{"compound": "rutile-phase TiO2 containing 2 Sc in place of Ti and 1 vacant O site per 16 formula units", "system": "minimum-energy configuration among those examined, no residual stress, sp. gr. P1, rutile parent-cell axes (a ≤ b)", "method": "PBEsol on r²SCAN+rVV10 geometries", "remark": "this method missed its lab check; the rutile cell can't hold a distortion that may lower it", "electronic dielectric constant along a": 6.45, "ε^∞_bb": 6.44, "ε_∞ along c": 7.53}